Simulation summary

| Crystal | Space group | Theory | K0 [GPa] |
|---|---|---|---|
| Sn4PbGe5 | R3m, #160 | MACE-MPA-0 (machine-learned potential) | 42 |